First-principles data

compound & case & functional & remark & result \\
\hline
reaction Cu(CF3C(O)CC(CF3)O)(hfac)* → Cu(hfac)* + CF3C(O)CC(CF3)O* on Al-terminated θ-CuAl2(001) & hfac: hexafluoroacetylacetonate & rev-vdW-DF2 & the saddle has no imaginary mode on a rigid slab; the surface itself rearranges; further bonds break past the saddle & d_TS(Cu-C), breaking bond 2.28 Å; transition-state net Bader charge of the adsorbate -4.42 e; ZPE correction to the forward barrier 0.02 eV \\
reaction Cu(cyclo[CCHCHCHCH])(P(CH3)3)* → Cu(P(CH3)3)* + cyclo[CCHCHCHCH]* on Cu(111) & - & rev-vdW-DF2 & - & d_TS(Cu-C), breaking bond 3.28 Å; absolute value of the transition-state imaginary frequency, frozen slab 27 cm^-1; transition-state net Bader charge of the adsorbate -0.30 e; ZPE correction to the forward barrier -0.02 eV \\